Calculated properties

thermal ALD of Pt on Pt(111) using Pt(CH3)2(COD) followed by CH3CH(CH3)OH (doses: 10 Pa for 2 s then 100 Pa for 10 s, with 5 s purges, cod: 1,5-cyclooctadiene) was studied in a mean-field microkinetic model on optB88-vdW//rev-vdW-DF2 (worse than guessing on published processes) (remark: this model missed its lab check; the precursor already loosens a ligand as it lands; the model has no sink for the precursor's carbon, so any that stays limits growth; no growth of Pt, with solid C favoured; that may be false, as this functional puts deposition too far uphill), where its net Pt loading per cycle at T = 100 °C equals 0.00 atoms/nm², its net Pt loading per cycle at T = 200 °C equals 0.00 atoms/nm², its net Pt loading per cycle at T = 300 °C equals 0.00 atoms/nm² and its net Pt loading per cycle at T = 400 °C equals 0.0054 atoms/nm².